Simulation summary

compound, symmetry, case, theory, result
NiSn8, P-62m, -, r2SCAN+rVV10, DOS within ~0.2 eV of E_F 0.434 states/eV per atom
Pt2Pd2Ni5, C2/m, -, DFT-r2SCAN, DOS within ~0.2 eV of E_F 1.236 states/eV per atom; spin polarization ratio near the Fermi energy -78.47 %; highest spin moment of any atom 0.914 μ_B
RuV5Ge2, P-4m2, -0.8% uniaxial strain along [100], AM05, DOS within ~0.2 eV of E_F 0.561 states/eV per atom
Al5CoTi2, P4/mmm, at 4.5 GPa, DFT-r2SCAN, DOS within ~0.2 eV of E_F 0.454 states/eV per atom; spin polarization ratio near the Fermi energy -30.09 %; highest spin moment of any atom 1.373 μ_B
Cd2Sn2SeTe3, R-3m, -, MS-B86bl, DOS within ~0.2 eV of E_F 0.153 states/eV per atom
SnGe2C, P3m1, -, DFT-HSE06, DOS within ~0.2 eV of E_F 0.194 states/eV per atom
AuMgSb, F-43m, -2% biaxial strain in the (001) plane, DFT-HSE06, DOS within ~0.2 eV of E_F 0.089 states/eV per atom; strain energy 4.593 meV atom⁻¹; half-trace of the in-plane stress tensor (compression negative) -1.698 GPa
NiRu4Nb3, I4/mmm, -, MS1, DOS within ~0.2 eV of E_F 0.751 states/eV per atom; spin polarization ratio near the Fermi energy -76.43 %; highest spin moment of any atom 0.482 μ_B
Ir3Al, I4/mcm, -1% biaxial strain in the (001) plane, DFT-r2SCAN, DOS within ~0.2 eV of E_F 0.645 states/eV per atom; strain energy 4.305 meV atom⁻¹; half-trace of the in-plane stress tensor (compression negative) -5.262 GPa
InAu3Mn, P21/m, -, HISS, DOS within ~0.2 eV of E_F 0.234 states/eV per atom; spin polarization ratio near the Fermi energy -10.76 %; highest spin moment of any atom 4.591 μ_B
CaGe2P2, R-3m, -, DFT-PBEsol, DOS within ~0.2 eV of E_F 0.089 states/eV per atom
AmNTe, P4/nmm, -, rVV10, DOS within ~0.2 eV of E_F 0.934 states/eV per atom; spin polarization ratio near the Fermi energy 35.10 %; highest spin moment of any atom 5.432 μ_B
Ti2BN, Cmcm, +1.5% uniaxial strain along [010], DFT-r2SCAN, DOS within ~0.2 eV of E_F 0.362 states/eV per atom; strain energy 2.129 meV atom⁻¹; tension-positive uniaxial stress 4.595 GPa
Cu6SbSn, P-6m2, -, LAK, DOS within ~0.2 eV of E_F 0.221 states/eV per atom
Co2U, Fd-3m, -, DFT (LDA), DOS within ~0.2 eV of E_F 1.707 states/eV per atom; spin polarization ratio near the Fermi energy 18.93 %; highest spin moment of any atom 0.513 μ_B
Ni3PdSi2, P-6m2, on the lattice of CoNi3Si2, DFT-PBEsol, DOS within ~0.2 eV of E_F 0.514 states/eV per atom